DFT results

ThBi2 (space group P4/nmm) by r2SCAN+rVV10 => energy width of the hyperbolic regime 0.00 eV, CIELAB chroma C*_ab 4, L* colour parameter 75, redness (a*) -3, b* -3, minimum ħω_p over polarizations 2.98 eV
zinc-blende SnSb by r2SCAN+rVV10 => energy width of the hyperbolic regime 0.00 eV, CIELAB chroma C*_ab 10, L* colour parameter 69, redness (a*) -2, b* -10, minimum ħω_p over polarizations 4.23 eV
Ba8Pd3 (space group R-3) by r2SCAN => energy width of the hyperbolic regime 0.00 eV, CIELAB chroma C*_ab 6, L* colour parameter 71, redness (a*) 0.00, b* 6, minimum ħω_p over polarizations 1.15 eV
Mo4TcSiB2 (space group I4/mcm) by r2SCAN => energy width of the hyperbolic regime 0.00 eV, CIELAB chroma C*_ab 9, L* colour parameter 80, redness (a*) 4, b* 8, minimum ħω_p over polarizations 4.36 eV
LiZrRuRh (space group F-43m) by r2SCAN+rVV10 => energy width of the hyperbolic regime 0.00 eV, CIELAB chroma C*_ab 17, L* colour parameter 76, redness (a*) 17, b* -1, minimum ħω_p over polarizations 5.42 eV
Hg2InNbS2 (space group P-6m2) by r2SCAN+rVV10 => energy width of the hyperbolic regime 0.00 eV, CIELAB chroma C*_ab 5, L* colour parameter 81, redness (a*) 1, b* 5, minimum ħω_p over polarizations 3.21 eV
Pd5CdAs (space group P4/mmm) by r2SCAN+rVV10 => energy width of the hyperbolic regime 0.00 eV, CIELAB chroma C*_ab 3, L* colour parameter 82, redness (a*) -1, b* 2, minimum ħω_p over polarizations 4.72 eV
BaIn2Ga2 (space group I4/mmm) by r2SCAN => energy width of the hyperbolic regime 0.00 eV, CIELAB chroma C*_ab 5, L* colour parameter 82, redness (a*) -1, b* -5, minimum ħω_p over polarizations 2.81 eV